{"formula": "trigonal Ca3 I2 N2 Yb1", "sg": "P3m1", "xc": "HSE", "computed Eg [eV]": 1.8}
{"formula": "monoclinic Be1 I4 Li1 Rb1", "sg": "P2₁/m", "xc": "r2SCAN+rVV10", "⟨V_Bader⟩(Rb) [Å3]": 30.4, "⟨V_Bader⟩(Li) [Å3]": 4.5, "⟨V_Bader⟩(Be) [Å3]": 2.7, "⟨V_Bader⟩(I) [Å3]": 52.9}
{"formula": "monoclinic Cu₂C₂N₃H₂Br₂", "sg": "C2/c", "xc": "r²SCAN", "E_form [eV/atom]": -0.1}
{"formula": "SrNbO2N", "sg": "P42/mcm", "xc": "r2SCAN shifted to the HSE06 gap", "computed optical absorption onset relative to Eg [eV]": 0.09, "direct absorption edge (α = 10 μm⁻¹) [eV]": 2.23, "α_dir(589 nm) [per μm]": 4.5, "photovoltaic efficiency limit of a 0.5 μm film from direct optical transitions [%]": 30.5}
{"formula": "YMn2AlC", "sg": "Cmcm", "xc": "r2SCAN with spin–orbit coupling", "MAE per unit volume [MJ/m³]": 0.31, "magneto-crystalline anisotropy energy E_MCA [meV per magnetic atom]": 0.073}
{"formula": "orthorhombic Br2 Cl1 In1 Sn1", "sg": "Imm2", "xc": "r2SCAN+rVV10", "zz component of the In electric-field-gradient tensor in its principal axis system [×10²¹ V/m²]": -11.2, "electric field gradient asymmetry η at the indium nucleus": 0.75, "magnitude of e²qQ/h at the In site [MHz]": 209, "highest zero-field quadrupole resonance frequency of the In nuclei [MHz]": 33.2, "zz component of the Sn electric-field-gradient tensor in its principal axis system [×10²¹ V/m²]": -20.6, "electric field gradient asymmetry η at the tin nucleus": 0.14}
{"formula": "cubic Cu1 Pd5 Te8", "sg": "F-43m", "xc": "r2SCAN+rVV10", "computed Eg [eV]": 0.0}
{"formula": "monoclinic Ir1 Mn1 Te4", "sg": "P2/m", "xc": "r2SCAN+rVV10", "number of 3d electrons per manganese atom in filled states": 5.5, "mean energy of the filled manganese 3d states measured from the Fermi level [eV]": -3.42, "number of 5d electrons per iridium atom in filled states": 8.1, "mean energy of the filled iridium 5d states measured from the Fermi level [eV]": -2.88, "number of 5s electrons per tellurium atom in filled states": 1.9, "mean energy of the filled tellurium 5s states measured from the Fermi level [eV]": -11.56}
{"formula": "HfZrPd2Sn2", "sg": "Pm", "case": "119Sn Mössbauer spectrum", "xc": "r²SCAN", "average isomer shift relative to CaSnO₃ or SnO₂ [mm/s]": 1.52}
{"formula": "tetragonal Co1 Pt2 V1", "sg": "P4/mmm", "xc": "r²SCAN", "V 3d partial density of states at the Fermi level per eV per V atom": 1.16, "Co 3d partial density of states at the Fermi level per eV per Co atom": 0.87, "Pt 5d partial density of states at the Fermi level per eV per Pt atom": 0.26}
{"formula": "MgFe4P12", "sg": "Im-3", "xc": "r²SCAN", "density of states at the Fermi level [per eV per atom]": 0.37}
{"formula": "orthorhombic Ga4 Pd4 Zr3", "sg": "Immm", "xc": "r²SCAN", "resistivity × MFP, worst axis [×10⁻¹⁶ Ω m²]": 53.8}